Crystal	Symmetry	Theory	Calculated onset energy in excess of the band gap Eg [eV]	Photon energy at which the direct absorption coefficient reaches 10 μm⁻¹ [eV]	Direct optical absorption coefficient α at λ = 589 nm [per μm]	Limiting efficiency of a 0.5-micrometre-thick solar cell based on the direct absorption spectrum [%]
SrSn3Te4	No. 123	r²SCAN+rVV10 shifted to the HSE06 gap	0.16	1.04	100	14.7